DFT results

* Si₂N₂O (disilicon dinitride oxide) (space group Cmc2₁, No. 36), N-vacancy pair (N_O–V_O), charge -1, Cs symmetry: r²SCAN (remark: the structure may be metastable in r2SCAN) mean separation of the defect's nitrogen atom from 2 neighbouring silicon atoms 1.623 angstrom, net spin magnetic moment 0 μ_B
* gas-phase reaction SiMe3(dmp) → SiMe3 + dmp, dmp: 3-dimethylaminopropyl: a collision-limit estimate on r2SCAN-D4//PBE0-D3(BJ) (remark: not checked against measurements) log10 of an upper bound on the high-pressure rate constant in s⁻¹ at 200 °C -17.1, log10 of an upper bound on the high-pressure rate constant in s⁻¹ at 300 °C -10.5, log10 of an upper bound on the high-pressure rate constant in s⁻¹ at 400 °C -5.9
* a single Mo adatom on Cu(110) under 1.5% of biaxial compression: r2SCAN+rVV10 (remark: the adatom is metastable, as it's lower once it enters or rearranges the surface; functionals disagree on its spin) energy change on exchange with a surface atom -0.324 eV
* AlZr₃ (space group Pm3̄m, No. 221), Al-on-Zr antisite (Al_Zr): r²SCAN point-defect relaxation volume from a 108-site supercell calculation -6.2 Å³, Bader net charge of the aluminum atom in the antisite defect -0.65 e
* amorphous phase of InGaZnO₄ (270 K/ps quench), O atom (bonded to 2 In and 1 Zn; 3.75 Å from the defect) at interstitial H (charge +1; as a hydroxyl; nearest metals Ga at 2.3 Å, Zn at 2.5 Å, Zn at 2.6 Å, Ga at 2.6 Å and Zn at 2.8 Å): r²SCAN (remark: not checked against measurements; a learned potential made the glass; includes a lasting rearrangement of the glass; without the cell's charged background, about 0.2 eV higher per unit of positive charge; with the core hole its sign may differ) initial-state oxygen 1s core-electron binding energy minus its mean value in the film without defects 0.21 eV, O 1s binding energy shift in the initial-state approximation, relative to the same atom without the defect 0.07 eV
* 4-layer stack of InSe in AbbA BccB CbbC BccB stacking, sites lettered from the bottom, anions in capitals: LDA (remark: not checked against measurements) calculated energy gap 0.71 eV
* Ru (ruthenium metal) (space group P6₃/mmc, No. 194), Ni solute–vacancy exchange jump into a neighboring Ru site, 2.7 Å jump with fractional vector 1, 1, 0: RPBE + a wind-force scattering model (remark: the same calculation in r2SCAN missed its lab check; its sign is often wrong in transition metals) electromigration wind-force coefficient K, Z*_wind × ρ, with j parallel to the jump vector (negative = force in the direction of electron flow) -23 uOhm cm
* [Cu(NH₃)(H₂O)₂]⁺ cation in water, distorted T-shaped, singlet: B3LYP-D4/C-PCM with no outer waters maximum harmonic vibrational wavenumber 3839 1/cm
* the gas-phase reaction Si(CH3)3(N(CH3)2) + cyclo[NHSiH2NHSiH2] → Si(CH3)3(NHSiH2NHSiH2N(CH3)2), second reactant: a molecular model of a silazane ring of two Si; surface modeled: silicon nitride: transition-state theory with Eckart tunneling on ωB97M-V//ωB97X-D3(BJ) (remark: not checked against measurements; a structure keeps a stray imaginary mode) log₁₀ of the second-order rate constant (cm³ molecule⁻¹ s⁻¹) in the infinite-pressure limit at 100 °C -24.0, log₁₀ of the second-order rate constant (cm³ molecule⁻¹ s⁻¹) in the infinite-pressure limit at 200 °C -22.6, log₁₀ of the second-order rate constant (cm³ molecule⁻¹ s⁻¹) in the infinite-pressure limit at 300 °C -21.6, log₁₀ of the second-order rate constant (cm³ molecule⁻¹ s⁻¹) in the infinite-pressure limit at 400 °C -20.9
* gaseous ZnEt2(SMe2)⁻, doublet, in loosely held pieces, anion of: (dimethyl sulfide)diethylzinc: ωB97X-D3(BJ) (remark: more diffuse functions might bind the anion more; the ion is at best metastable) minimum internuclear distance r_min(Zn–C) 2.024 angstrom, Zn–S distance 4.682 angstrom
* amorphous In-Ga-Zn oxide (In:Ga:Zn = 1:1:4), O atom (bonded to 1 In and 3 Zn; 3.82 Å from the defect) at interstitial H (charge +1; as a hydroxyl; nearest metals Zn at 2.3 Å, Zn at 2.5 Å, Zn at 2.5 Å, In at 2.6 Å and Ga at 2.7 Å): HSE06 on r2SCAN geometries (remark: such values missed their lab check; a learned potential made the glass) NQCC C_Q for ¹⁷O 2.73 MHz
* MoCl₄ + NH₃ → MoH(NH₂)Cl₄ (gas phase, oxidative addition): transition-state theory with Eckart tunneling on PW6B95-D3(BJ)//ωB97X-D3(BJ) (remark: the same calculation in ωB97M-V missed its lab check on rates; needs a change of spin, so may be far slower; may be far slower at low pressure) log₁₀ k_∞ at 100 °C (singlet PES, k_∞ in cm³ molec⁻¹ s⁻¹) -37.2, log₁₀ k_∞ at 200 °C (singlet PES, k_∞ in cm³ molec⁻¹ s⁻¹) -32.2, log₁₀ k_∞ at 300 °C (singlet PES, k_∞ in cm³ molec⁻¹ s⁻¹) -28.9, log₁₀ k_∞ at 400 °C (singlet PES, k_∞ in cm³ molec⁻¹ s⁻¹) -26.6
* Σ3 (112)[1-10] symmetric tilt grain boundary in rock-salt MgO: r²SCAN (remark: not checked against measurements) interfacial work of separation 3.27 J/m2
* amorphous SiO2 with 1.4 free OH per nm², one impact of a neutral 25 eV Ar atom, incident along the normal, on a line that passes 0.34 Å from O 0.6 Å below the top and 1.46 Å from Si 1.2 Å below the top, slab at 0 K, depths below the host's highest atom, negative above it: r2SCAN molecular dynamics (remark: one trajectory, not a mean; a learned potential made the glass) distance from the impinging particle to its closest neighbor after 1.2 fs of simulation time 3.33 angstrom, distance from the impinging particle to its closest neighbor after 7.1 fs of simulation time 2.69 angstrom, distance from the impinging particle to its closest neighbor after 13.1 fs of simulation time 2.07 angstrom, distance from the impinging particle to its closest neighbor after 19.8 fs of simulation time 1.66 angstrom, distance from the impinging particle to its closest neighbor after 21.3 fs of simulation time 1.67 angstrom, distance from the impinging particle to its closest neighbor after 32 fs of simulation time 2.05 angstrom
* amorphous Si₃N₄ film surface with NH₂ and NH site densities of 4.3 and 4.3 nm⁻², respectively, reaction [C2H3O2]* + MoF6 → F* + [C2H3O2]MoF5 at a full inhibitor layer of acetic acid (bound by AcOH + NH2* → C2H3O2* + NH3; 4.3 per nm²), less one molecule per cell,, 1.16 nm² cell: r2SCAN+rVV10 (remark: not checked against measurements; its edge-sharing tetrahedra may be unusually reactive; one patch of a glass that a learned potential made; the slab has a lower form) energy of the separated products relative to the separated reactants -0.21 eV
* NbAl₃ (niobium trialuminide) (space group I4/mmm, No. 139), F at an interstitial site (Fᵢ), most stable site, F next to 2 Al and 1 Nb, F taken from HF with release of H2: r²SCAN (remark: not checked against measurements) dissolution energy neglecting zero-point vibrations 2.12 eV, zero-point-corrected energy of solution ΔE_sol 2.08 eV